LDA gives a 2D sheet of Se2 Sn1 an ionization potential (IP) of 6.12 eV.